{"formula": "AlB2-type VB₂", "sg": "P6/mmm", "case": "at 5 GPa", "xc": "DFT (PBEsol)", "volumetric strain [%]": -1.620}
{"formula": "delafossite CuGaO₂", "case": "at 15 GPa", "xc": "DFT (PBEsol)", "volumetric strain [%]": -7.718}
{"formula": "rhombohedral Al4C3", "sg": "R-3m", "case": "at 16 GPa", "xc": "DFT (PBEsol)", "volumetric strain [%]": -7.920}
{"formula": "ZrSiO₄", "sg": "I4₁/amd", "case": "at 20 GPa", "xc": "DFT (PBEsol)", "volumetric strain [%]": -7.329}
{"formula": "B11 ZrAg", "sg": "P4/nmm", "case": "at 3 GPa", "xc": "DFT (PBEsol)", "volumetric strain [%]": -2.309}
{"formula": "Pt2Si", "sg": "I4/mmm", "case": "at 2.5 GPa", "xc": "DFT (r2SCAN)", "volumetric strain [%]": -1.072}
{"formula": "TiP-type ZrAs", "case": "at 16 GPa", "xc": "DFT (r2SCAN)", "volumetric strain [%]": -9.816}
{"formula": "rutile ZnF2", "sg": "P42/mnm", "case": "at 3 GPa", "xc": "DFT (PBEsol)", "volumetric strain [%]": -2.519}
{"formula": "NbSiAs", "sg": "P4/nmm", "case": "at 4 GPa", "xc": "DFT (PBEsol)", "volumetric strain [%]": -2.264}
{"formula": "rutile SnO₂", "sg": "P4₂/mnm", "case": "at 8 GPa", "xc": "DFT (PBEsol)", "volumetric strain [%]": -3.804}
{"formula": "ε-TiH2", "sg": "I4/mmm", "case": "at 2.5 GPa", "xc": "DFT (PBEsol)", "volumetric strain [%]": -1.614}
{"formula": "brucite MgH₂O₂", "case": "at 3 GPa", "xc": "r2SCAN+D3(BJ)", "volumetric strain [%]": -4.230}
{"formula": "PtS", "sg": "P42/mmc", "case": "at 6 GPa", "xc": "DFT (PBEsol)", "volumetric strain [%]": -3.922}
{"formula": "delafossite ScCuO2", "sg": "R-3m", "case": "at 7.5 GPa", "xc": "DFT (PBEsol)", "volumetric strain [%]": -4.740}
{"formula": "gamma-TiAl", "case": "at 6 GPa", "xc": "DFT (PBEsol)", "volumetric strain [%]": -4.459}
{"formula": "K2NiF4-type Ba₂SnO₄", "case": "at 3 GPa", "xc": "DFT (PBEsol)", "volumetric strain [%]": -2.525}
{"formula": "TlBiS₂", "sg": "R3̄m", "case": "at 2 GPa", "xc": "DFT (PBEsol)", "volumetric strain [%]": -3.818}
{"formula": "Al2PSb", "sg": "P-4m2", "case": "at 2 GPa", "xc": "DFT (PBEsol)", "volumetric strain [%]": -2.758}
{"formula": "wurtzite ZnSe", "sg": "P63mc", "case": "at 1 GPa", "xc": "DFT (PBEsol)", "volumetric strain [%]": -1.449}
{"formula": "delafossite CuInO₂", "sg": "R3̄m", "case": "at 9 GPa", "xc": "DFT (PBEsol)", "volumetric strain [%]": -6.084}
{"formula": "w-BN", "sg": "P6₃mc", "case": "at 10 GPa", "xc": "DFT (PBEsol)", "volumetric strain [%]": -2.451}
{"formula": "PdTe2", "sg": "P-3m1", "case": "at 0.5 GPa", "xc": "DFT (PBEsol)", "volumetric strain [%]": -0.720}
{"formula": "alpha-cristobalite SiO2", "sg": "P41212", "case": "at 3 GPa", "xc": "DFT (PBEsol)", "volumetric strain [%]": -15.85}
{"formula": "hexagonal TaB₂", "case": "at 3 GPa", "xc": "DFT (PBEsol)", "volumetric strain [%]": -0.920}
{"formula": "cristobalite-type BAsO4", "sg": "I-4", "case": "at 9 GPa", "xc": "DFT (r2SCAN)", "volumetric strain [%]": -12.48}
{"formula": "hexagonal TiB₂", "case": "at 1.5 GPa", "xc": "DFT (PBEsol)", "volumetric strain [%]": -0.562}
{"formula": "2H-SnS₂", "sg": "P3̄m1", "case": "at 3 GPa", "xc": "PBE+D3(BJ)", "volumetric strain [%]": -7.227}
{"formula": "α-Tl", "case": "at 0.5 GPa", "xc": "DFT (r2SCAN)", "volumetric strain [%]": -1.580}
{"formula": "Zr₂N₂S", "sg": "P3̄m1", "case": "at 2 GPa", "xc": "DFT (PBEsol)", "volumetric strain [%]": -1.142}
{"formula": "AlBNAs", "sg": "R3m", "case": "at 4 GPa", "xc": "DFT (PBEsol)", "volumetric strain [%]": -2.443}
{"formula": "LiBSiO₄", "sg": "I4̄", "case": "at 15 GPa", "xc": "DFT (PBEsol)", "volumetric strain [%]": -11.31}
{"formula": "NbAs", "sg": "I4₁md", "case": "at 10 GPa", "xc": "DFT (PBEsol)", "volumetric strain [%]": -4.943}